{"compound": "4H-carborundum", "system": "Mn at the Si position (Mn_Si), 4H polytype, charge +1, spin 1, on the hexagonal site of Si, about C3v symmetry, nucleus: C with 4 Si at 1.88 to 1.89 Å, 4.74 Å from the atom with the most spin, mean of 6 alike", "method": "HSE06", "remark": "may be spin-contaminated", "isotropic ¹³C hyperfine coupling a [MHz]": -0.54, "axial ¹³C hyperfine coupling b (A∥ = a + 2b) [MHz]": -0.64, "net spin on the atom (in its Voronoi cell) [electrons]": -0.015, "net p spin on the atom (in its PAW sphere) [electrons]": -0.009}